Simulation summary

formula, space group, system, functional, remark, result
GaAlIn₃P₅, "C222₁, no. 20", -, GFN1-xTB (tight binding), -, longitudinal speed of sound in a polycrystal 5.226 km/s; transverse speed of sound in a polycrystal 2.712 km/s; elastic Debye temperature 311.5 K
PdHfSi, "Pnma, no. 62", "W-for-Hf substitution (WHf), 25% W-doped", DFT-r2SCAN, -, lattice constant a 6.485 Å; lattice constant b 3.827 Å; lattice constant c 7.503 Å; mean distance from the doped site to its 15 nearest neighbours 2.977 Å; change in volume per atom -3.159 %
Cu₂Ir₂SO₅, "Cm, no. 8", -, DFT-r2SCAN, -, volume 12.5 Å³/atom
CrTlO₂Cl₂, "Pmm2, no. 25", "isolated sheet, thickness 1 layer", LDA+U, -, largest spin moment on one atom 2.958 μB
Zn₂ScLa(110) surface, "P4/mmm, no. 123", thickness t = 7.3 Å, HSE12s, doubtful: it includes the strain energy of another functional's geometry, surface energy 0.99 J/m2
Ti3Zn2O, -, "(001) film, about 8 Å thick (on the ordered crystal's own axes), with Zr for the outermost Ti", DFT-r2SCAN, -, density of states within about 0.2 eV of the Fermi level 0.748 states/eV per atom
Sn₃S₄Se₂, "R3, no. 146", -, MACE-MPA-0+D3(BJ) (machine-learned potential), -, bulk modulus 36 GPa
LaNiO3, R-3c, "Ru substituting for Ni, 25% Ru", DFT-PBEsol, -, density of states within about 0.4 eV of the Fermi level 0.389 states/eV per atom; spin polarisation near the Fermi level -21.66 %; net spin moment of the cell 5.655 μB; largest spin moment on one atom 1.427 μB
RhKRb₂Cl₆(101̄0) surface, "P3̄m1, no. 164", thickness t = 12.1 Å, DFT-r2SCAN, -, surface energy 0.11 J/m2
Sc₄SeS₂, "R3̄m, no. 166", -, DFT-HSE06, -, density of states within about 0.4 eV of the Fermi level 0.451 states/eV per atom
AgScCa₂Te₄, "P2/m, no. 10", -, DFT-r2SCAN, -, bulk modulus 48 GPa
Zn₂Ge₃O₈, -, "(100) slab, ~10 Å thick, indexed on the ordered crystal's axes, outermost Zn replaced by Cu", DFT-HSE06, -, largest spin moment on one atom 0.757 μB
ReK₃H₆, "Fm3̄m, no. 225", -, optB88-vdW, -, net moment 0.20 μB/atom
ZrCuTlSe₃(110) surface, "Cmcm, no. 63", thickness t = 7.4 Å, DFT-r2SCAN, -, surface energy 0.42 J/m2
NiCo₂Fe₄Mn, "I4/mmm, no. 139", "neutral Ni vacancy (VNi), 32-atom host supercell, chemical potentials taken from the elemental phases", DFT-PBEsol, -, defect formation energy 1.57 eV
Ba2MgAsSb, Cmc21, -, SG4, -, mean electron mass 0.36 m_e
Au₄Ca₄ZrBa₇, "Fmm2, no. 42", two solute atoms near each other, DFT-PBEsol, -, density of states within about 0.4 eV of the Fermi level 1.051 states/eV per atom
yttrium pentaphosphide(001) surface, "P2₁/m, no. 11", thickness t = 5.2 Å, DFT-HSE06, -, calculated band gap 0.00 eV
Ag₂Y₂S₂TeSe, "P1, no. 1", -, DFT-r2SCAN, -, energy of formation -1.41 eV/atom
AgRhTe₄, "P2/m, no. 10", "Sb-for-Ag substitution (SbAg), substituted fraction x = 1/4", DFT-HSE06, doubtful: it includes the strain energy of another functional's geometry, substitution energy 0.21 eV
CsK4CuO2Se, P4/mmm, "Cd substituting for Cu, 1 in 4", DFT-PBEsol, "doubtful: the moment doesn't fit the electron count, so bands are partly filled on this k-mesh", net spin moment of the cell 0.750 μB; largest spin moment on one atom 0.067 μB
CdS, R3m, "(11-20) surface, 8.2 Å film", r2SCAN+D3(BJ), -, surface energy 0.56 J/m2
SnAl₁₁W₄Hf₈, "C2/m, no. 12", -, DFT-PBEsol, -, density of states within about 0.4 eV of the Fermi level 0.619 states/eV per atom
InAlO₂, "I4mm, no. 107", -, RPA@r2SCAN, -, energy of mixing from InO and AlO in the I4/mmm structure -29.52 meV/atom